We ran LAK on NaCl-type ZrP (DFT-r2SCAN optimised crystal structure) and found that its resistivity–mean free path product, constant-λ approximation is 9.50 ×10⁻¹⁶ Ω m².

When Li2ZnGe [P63/mmc] (r2SCAN structure) is calculated with r2SCAN, the a-axis ρ₀λ figure of merit in the constant-mean-free-path approximation is 37.3 ×10⁻¹⁶ Ω m², the product of bulk resistivity and electron mean free path for current along c, with constant mean free path is 159 ×10⁻¹⁶ Ω m² and the resistivity × mean free path (constant MFP, based on direction-averaged conductivity) is 50.1 ×10⁻¹⁶ Ω m².

We ran r²SCAN with spin–orbit coupling on Au$_7$K$_4$Ge$_2$ [R$\bar{3}$m] (DFT-r2SCAN optimised crystal structure) and found that its a-axis ρ₀λ figure of merit in the constant-mean-free-path approximation is 58.6 ×10⁻¹⁶ Ω m², its product of bulk resistivity and electron mean free path for current along c, with constant mean free path is 30.6 ×10⁻¹⁶ Ω m² and its resistivity × mean free path (constant MFP, based on direction-averaged conductivity) is 44.9 ×10⁻¹⁶ Ω m².

We ran LAK on hexagonal Pd$_2$As (DFT-r2SCAN optimised crystal structure) and found that its a-axis ρ₀λ figure of merit in the constant-mean-free-path approximation is 14.0 ×10⁻¹⁶ Ω m², its product of bulk resistivity and electron mean free path for current along c, with constant mean free path is 15.9 ×10⁻¹⁶ Ω m² and its resistivity × mean free path (constant MFP, based on direction-averaged conductivity) is 14.6 ×10⁻¹⁶ Ω m².

We ran HSE06 on Co$_2$CaSi$_2$ [I4/mmm] (remark: not checked against measurements; this method has a lower state, which isn't used) and found that its a-axis ρ₀λ figure of merit in the constant-mean-free-path approximation is 19.7 ×10⁻¹⁶ Ω m², its product of bulk resistivity and electron mean free path for current along c, with constant mean free path is 12.4 ×10⁻¹⁶ Ω m² and its ρλ averaged over directions at constant λ is 16.5 ×10⁻¹⁶ Ω m².

We ran r2SCAN on Y6Pt13Al4 [Im-3m] (r2SCAN structure) and found that its resistivity–mean free path product, constant-λ approximation is 29.2 ×10⁻¹⁶ Ω m².

When Ba$_2$NaO [Cmme] (at the r2SCAN equilibrium geometry, lattice constants ordered a < c < b) is calculated with HSE06 (remark: without dispersion, so weakly bound layers or chains may lie too far apart), the a-axis ρ₀λ figure of merit in the constant-mean-free-path approximation is 39.1 ×10⁻¹⁶ Ω m², the product of bulk resistivity and electron mean free path for current along b, with constant mean free path is 33.0 ×10⁻¹⁶ Ω m², the product of bulk resistivity and electron mean free path for current along c, with constant mean free path is 47.9 ×10⁻¹⁶ Ω m² and the resistivity × mean free path (constant MFP, based on direction-averaged conductivity) is 39.1 ×10⁻¹⁶ Ω m².

We ran HSE06 on Mo$_6$CdSe$_8$ [R$\bar{3}$] (DFT-r2SCAN optimised crystal structure) and found that its a-axis ρ₀λ figure of merit in the constant-mean-free-path approximation is 58.9 ×10⁻¹⁶ Ω m², its product of bulk resistivity and electron mean free path for current along c, with constant mean free path is 56.3 ×10⁻¹⁶ Ω m² and its resistivity × mean free path (constant MFP, based on direction-averaged conductivity) is 58.0 ×10⁻¹⁶ Ω m².

We ran HSE06 on Re$_2$Lu [P6$_3$/mmc] (DFT-r2SCAN optimised crystal structure) and found that its a-axis ρ₀λ figure of merit in the constant-mean-free-path approximation is 15.6 ×10⁻¹⁶ Ω m², its product of bulk resistivity and electron mean free path for current along c, with constant mean free path is 10.9 ×10⁻¹⁶ Ω m² and its resistivity × mean free path (constant MFP, based on direction-averaged conductivity) is 13.7 ×10⁻¹⁶ Ω m².

We ran r²SCAN with spin–orbit coupling on cementite-type Pd$_3$Si (geometry optimized at the r²SCAN level, axis convention c < a < b) and found that its a-axis ρ₀λ figure of merit in the constant-mean-free-path approximation is 32.9 ×10⁻¹⁶ Ω m², its product of bulk resistivity and electron mean free path for current along b, with constant mean free path is 27.9 ×10⁻¹⁶ Ω m², its product of bulk resistivity and electron mean free path for current along c, with constant mean free path is 35.6 ×10⁻¹⁶ Ω m² and its resistivity × mean free path (constant MFP, based on direction-averaged conductivity) is 31.8 ×10⁻¹⁶ Ω m².

We ran r²SCAN with spin–orbit coupling on SrAg5 [P6/mmm] (remark: not checked against measurements) and found that its a-axis ρ₀λ figure of merit in the constant-mean-free-path approximation is 15.4 ×10⁻¹⁶ Ω m², its product of bulk resistivity and electron mean free path for current along c, with constant mean free path is 8.30 ×10⁻¹⁶ Ω m² and its ρλ averaged over directions at constant λ is 12.0 ×10⁻¹⁶ Ω m².

We ran r2SCAN on C15 Os$_2$La [Fd$\bar{3}$m] (DFT-r2SCAN optimised crystal structure) and found that its resistivity–mean free path product, constant-λ approximation is 10.9 ×10⁻¹⁶ Ω m².

When pyrite-type SiP$_2$ [Pa$\bar{3}$] (DFT-r2SCAN optimised crystal structure) is calculated with LAK, the resistivity–mean free path product, constant-λ approximation is 69.8 ×10⁻¹⁶ Ω m².

We ran LAK on L12 Ru$_3$Nb (DFT-r2SCAN optimised crystal structure) and found that its resistivity–mean free path product, constant-λ approximation is 4.92 ×10⁻¹⁶ Ω m².

When CoAs$_2$ [Pnnm] (geometry optimized at the r²SCAN level, axis convention c < a < b) is calculated with r2SCAN, the a-axis ρ₀λ figure of merit in the constant-mean-free-path approximation is 47.1 ×10⁻¹⁶ Ω m², the product of bulk resistivity and electron mean free path for current along b, with constant mean free path is 47.6 ×10⁻¹⁶ Ω m², the product of bulk resistivity and electron mean free path for current along c, with constant mean free path is 11.4 ×10⁻¹⁶ Ω m² and the resistivity × mean free path (constant MFP, based on direction-averaged conductivity) is 23.1 ×10⁻¹⁶ Ω m².

When CoLuC$_2$ [Amm2] (crystal structure from r²SCAN, cell edges a, b, c in order of increasing length) is calculated with r2SCAN, the a-axis ρ₀λ figure of merit in the constant-mean-free-path approximation is 13.5 ×10⁻¹⁶ Ω m², the product of bulk resistivity and electron mean free path for current along b, with constant mean free path is 32.1 ×10⁻¹⁶ Ω m², the product of bulk resistivity and electron mean free path for current along c, with constant mean free path is 26.9 ×10⁻¹⁶ Ω m² and the resistivity × mean free path (constant MFP, based on direction-averaged conductivity) is 21.1 ×10⁻¹⁶ Ω m².

When rock-salt TaC [Fm-3m] is calculated with RPBE (remark: not checked against measurements; the phonons aren't converged), the resistivity–mean free path product, constant-λ approximation is 7.10 ×10⁻¹⁶ Ω m².

When LuAgSn [P-62m] (r2SCAN structure) is calculated with PBEsol, the a-axis ρ₀λ figure of merit in the constant-mean-free-path approximation is 92.6 ×10⁻¹⁶ Ω m², the product of bulk resistivity and electron mean free path for current along c, with constant mean free path is 40.2 ×10⁻¹⁶ Ω m² and the resistivity × mean free path (constant MFP, based on direction-averaged conductivity) is 64.6 ×10⁻¹⁶ Ω m².

We ran HSE06 on fluorite-type ZrH$_2$ (DFT-r2SCAN optimised crystal structure) (remark: the lattice has imaginary phonons at 295 K in one or more functionals) and found that its resistivity–mean free path product, constant-λ approximation is 13.4 ×10⁻¹⁶ Ω m².

We ran PBEsol on orthorhombic NiMo$_2$B$_2$ (crystal structure from r²SCAN, cell edges a, b, c in order of increasing length) and found that its a-axis ρ₀λ figure of merit in the constant-mean-free-path approximation is 18.3 ×10⁻¹⁶ Ω m², its product of bulk resistivity and electron mean free path for current along b, with constant mean free path is 15.0 ×10⁻¹⁶ Ω m², its product of bulk resistivity and electron mean free path for current along c, with constant mean free path is 17.3 ×10⁻¹⁶ Ω m² and its resistivity × mean free path (constant MFP, based on direction-averaged conductivity) is 16.8 ×10⁻¹⁶ Ω m².

We ran LAK on Ni$_3$Lu$_2$Si$_5$ [Ibam] (geometry optimized at the r²SCAN level, axis convention c < a < b) and found that its a-axis ρ₀λ figure of merit in the constant-mean-free-path approximation is 32.4 ×10⁻¹⁶ Ω m², its product of bulk resistivity and electron mean free path for current along b, with constant mean free path is 21.5 ×10⁻¹⁶ Ω m², its product of bulk resistivity and electron mean free path for current along c, with constant mean free path is 19.0 ×10⁻¹⁶ Ω m² and its resistivity × mean free path (constant MFP, based on direction-averaged conductivity) is 23.1 ×10⁻¹⁶ Ω m².

We ran LAK on CaRh2Si2 [I4/mmm] (r2SCAN structure) and found that its a-axis ρ₀λ figure of merit in the constant-mean-free-path approximation is 19.1 ×10⁻¹⁶ Ω m², its product of bulk resistivity and electron mean free path for current along c, with constant mean free path is 13.1 ×10⁻¹⁶ Ω m² and its resistivity × mean free path (constant MFP, based on direction-averaged conductivity) is 16.6 ×10⁻¹⁶ Ω m².

When rocksalt BiSc [Fm$\bar{3}$m] (DFT-r2SCAN optimised crystal structure) is calculated with r²SCAN with spin–orbit coupling (remark: without dispersion, so weakly bound layers or chains may lie too far apart), the resistivity–mean free path product, constant-λ approximation is 46.8 ×10⁻¹⁶ Ω m².

We ran r2SCAN on Hf$_5$Si$_3$ [P6$_3$/mcm] (DFT-r2SCAN optimised crystal structure) and found that its a-axis ρ₀λ figure of merit in the constant-mean-free-path approximation is 29.6 ×10⁻¹⁶ Ω m², its product of bulk resistivity and electron mean free path for current along c, with constant mean free path is 16.6 ×10⁻¹⁶ Ω m² and its resistivity × mean free path (constant MFP, based on direction-averaged conductivity) is 23.5 ×10⁻¹⁶ Ω m².